Computed values

Crystal  Symmetry  System  Theory  Result
hcp Mg  P63/mmc  Si substituting for Mg, 6.25% Si  PBE  mean density of states in a window of roughly ±0.4 eV centred on E$_F$ 0.393 states/eV per atom
MgBrI  -  sulfur incorporated on the iodine sublattice in a sheet, on 1 of 12 sublattice sites  revPBE+D3(BJ)  energy of substitution 1.76 eV
Al$_2$B$_2$SbP$_3$  Fmm2, orthorhombic  -  PBEsol  ρ$_{calc}$ 3.486 g/cc; mean distance to the closest neighbouring atom 2.142 Å; lattice parameter along the a axis 7.104 Å; b-axis lattice constant 7.254 Å; c 10.73 Å; average distance d$_{avg}$ from Sb to the 4 nearest atoms 2.434 Å
monoclinic zirconia  -  (010) surface plane, 5.2 Å thick film  LDA  ionization potential 4.05 eV